formula  system  method  remark  d(Ta–O) between the attacked and leaving atoms [Å]  Ta···S separation of the attacked centre and the guest molecule's S [Å]  S–H distance (S from the molecule, H the transferred atom) [Å]  O···H distance (leaving atom to transferred atom) [Å]
amorphous-phase Ta2O5  reaction Ta-O + H2S → Ta-SH + H-O of one molecule with one Ta-O bond, reactant state with the molecule at the site, one scissile bond of 1.84 Å picked for a low-energy TS, attacked Ta centre bearing 6 O, departing O bearing 2 Ta at 141° to the scissile bond  r²SCAN+rVV10  a learned potential made the glass; other bonds change too  1.85  3.82  1.34  3.83